DFT results

Within HSE, a Ga dangling bond (backed by two Sb and one O) near the interface of Al2O3 on Ga-terminated GaSb(001) (0.2 Å into the GaSb from interface 1, the upper cation-terminated (001) face of GaSb against Al2O3, total charge +1, reaction: Ga-H + H on an anion → bare Ga + H2) (remark: one path at one site in one model; the reactants have a lower arrangement; not checked against measurements) is found to have an activation barrier in the forward direction of 0.36 eV and an energy change of the reaction (products minus reactants) of 0.15 eV.

Within HSE, an O vacancy in the near-interface region of SiO2 on polar-face Al0.25Ga0.75N (1.1 Å into the amorphous SiO2 from interface 2, the N face, (000-1), of Al0.25Ga0.75N against SiO2, total charge +1, reaction: Si-H-Si → Si-Si + H on a nearby anion) (remark: one path at one site in one model; not checked against measurements) is found to have an activation barrier in the forward direction of 2.73 eV, an Ea,rev of 1.58 eV and an energy change of the reaction (products minus reactants) of 1.15 eV.